DFT results

Formula & Space group & Method & Imaginary part of the dielectric constant due to interband transitions at 0.5 eV & Imaginary part of the dielectric constant due to interband transitions at 0.75 eV & Imaginary part of the dielectric constant due to interband transitions at 1 eV & Imaginary part of the dielectric constant due to interband transitions at 1.25 eV & Imaginary part of the dielectric constant due to interband transitions at 1.5 eV & Imaginary part of the dielectric constant due to interband transitions at 2 eV \\
\hline
Mg₃Pd₄Ag & R3̄m, no. 166 & r2SCAN meta-GGA & 76 & 33 & 18 & 11 & 11 & 11 \\